DFT results

* pyrite-type PdN2 [Pa-3], holes: HSE06 with spin–orbit coupling Seebeck coefficient S at T = 900 K and doping concentration 1e+18 cm⁻³ 6 μV/K, Seebeck coefficient S at T = 900 K and doping concentration 1e+19 cm⁻³ 12 μV/K, Seebeck coefficient S at T = 900 K and doping concentration 1e+20 cm⁻³ 70 μV/K, Seebeck coefficient S at T = 900 K and doping concentration 1e+21 cm⁻³ 166 μV/K
* PdGeO4 [C2/m, #12], CB electrons: HSE06 with spin–orbit coupling Seebeck coefficient S at T = 900 K and doping concentration 1e+18 cm⁻³ -740 μV/K, Seebeck coefficient S at T = 900 K and doping concentration 1e+19 cm⁻³ -542 μV/K, Seebeck coefficient S at T = 900 K and doping concentration 1e+20 cm⁻³ -346 μV/K, Seebeck coefficient S at T = 900 K and doping concentration 1e+21 cm⁻³ -172 μV/K
* PaOBr3 [C2/m, #12], holes: r2SCAN with spin–orbit coupling Seebeck coefficient S at T = 900 K and doping concentration 1e+18 cm⁻³ 756 μV/K, Seebeck coefficient S at T = 900 K and doping concentration 1e+19 cm⁻³ 558 μV/K, Seebeck coefficient S at T = 900 K and doping concentration 1e+20 cm⁻³ 361 μV/K, Seebeck coefficient S at T = 900 K and doping concentration 1e+21 cm⁻³ 173 μV/K
* MgCdGe2As4 [I-4, #82], CB electrons: HSE06 with spin–orbit coupling Seebeck coefficient S at T = 900 K and doping concentration 1e+18 cm⁻³ -350 μV/K, Seebeck coefficient S at T = 900 K and doping concentration 1e+19 cm⁻³ -187 μV/K, Seebeck coefficient S at T = 900 K and doping concentration 1e+20 cm⁻³ -148 μV/K
* KAs4O6Cl [P6/mmm, #191], holes: HSE06 with spin–orbit coupling Seebeck coefficient S at T = 900 K and doping concentration 1e+18 cm⁻³ 786 μV/K, Seebeck coefficient S at T = 900 K and doping concentration 1e+19 cm⁻³ 588 μV/K, Seebeck coefficient S at T = 900 K and doping concentration 1e+20 cm⁻³ 390 μV/K, Seebeck coefficient S at T = 900 K and doping concentration 1e+21 cm⁻³ 192 μV/K
* LaMg2TaN4 [Pmn21, #31], CB electrons: HSE06 with spin–orbit coupling Seebeck coefficient S at T = 900 K and doping concentration 1e+18 cm⁻³ -554 μV/K, Seebeck coefficient S at T = 900 K and doping concentration 1e+19 cm⁻³ -357 μV/K, Seebeck coefficient S at T = 900 K and doping concentration 1e+20 cm⁻³ -173 μV/K, Seebeck coefficient S at T = 900 K and doping concentration 1e+21 cm⁻³ -76 μV/K
* MgHfF6 [R-3, #148], CB electrons: r2SCAN with spin–orbit coupling (remark: The electrons are so heavy that they may hop rather than move in bands, which the calculation assumes) Seebeck coefficient S at T = 900 K and doping concentration 1e+18 cm⁻³ -951 μV/K, Seebeck coefficient S at T = 900 K and doping concentration 1e+19 cm⁻³ -754 μV/K, Seebeck coefficient S at T = 900 K and doping concentration 1e+20 cm⁻³ -556 μV/K, Seebeck coefficient S at T = 900 K and doping concentration 1e+21 cm⁻³ -358 μV/K
* Sr2Ca3P4 [P21/c, #14], holes: r2SCAN with spin–orbit coupling (remark: The undoped crystal's own electrons and holes change the coefficient by 10 μV/K or more up to 10¹⁹ per cm³ at 900 K, and the second set's often at heavier doping and lower temperature too. Those values hang on the gap, and on giving electrons and holes the same relaxation time. r2SCAN usually makes a gap too narrow. HSE06 gives these bands a gap of 1.53 eV) Seebeck coefficient S at T = 900 K and doping concentration 1e+18 cm⁻³ 249 μV/K, Seebeck coefficient S at T = 900 K and doping concentration 1e+19 cm⁻³ 535 μV/K, Seebeck coefficient S at T = 900 K and doping concentration 1e+20 cm⁻³ 350 μV/K, Seebeck coefficient S at T = 900 K and doping concentration 1e+21 cm⁻³ 157 μV/K